Computed values

* rhombohedral HfGa$_2$MgO$_6$ in No. 146: HLE17 electron band mass 0.43 m0
* trigonal AlGa$_2$PAs$_2$ in No. 156, at 3 GPa: r2SCAN electron band mass 0.34 m0
* Ba3Ga2Ge2 in Immm: r2SCAN formation enthalpy -0.68 eV atom⁻¹
* rhombohedral AlIn$_6$Sb$_3$As$_4$ in No. 160: HSE06 (remark: doubtful) density of states N(E) averaged over approximately E$_F$ ± 0.4 eV 0.392 states/eV per atom